formula & space group & case & method & remark & result \\
\hline
Mn2Fe3Ni3 & P4mm & - & r²SCAN & - & magnetic moment 2.23 μB/atom \\
In$_4$Sb$_3$Se & I$\bar{4}$2m & neutral indium antisite on the antimony site ($\mathrm{In_{Sb}}$) (site 1 of 2), 32-atom cell & LDA & - & D(E) averaged from about 0.4 eV below to about 0.4 eV above E$_F$ 0.204 states/eV per atom \\
SrNi$_2$Ga$_2$ & - & thin (101)-oriented layer, about 12 Å thick (on the ordered crystal's own axes), with In for the outermost Ga & r²SCAN & doubtful & D(E) averaged from about 0.2 eV below to about 0.2 eV above E$_F$ 0.525 states/eV per atom \\
Ag8SiGe3S12 & P1 & - & PBEsol & - & harmonic mean of the directional hole effective masses 1.723 m0 \\
Nb$_5$Si$_3$ & Fmmm & - & PBEsol & - & D(E) averaged from about 0.4 eV below to about 0.4 eV above E$_F$ 0.418 states/eV per atom \\
Y2Pd2Cu3 & C2/m & - & PBEsol & - & ΔE$_f$ -0.50 eV/atom \\
Zr$_5$C$_2$N$_3$ & I4/mmm & (1 1 0) surface plane, 9.2 Å film & SOGGA & - & E$_{vac}$ − E$_F$ 2.71 eV \\
SrAu4As2 & P42/mnm & neutral As vacancy, 28-atom cell, from the pure elements & GAM & doubtful: it includes the strain energy of another functional's geometry & energy of formation -0.10 eV \\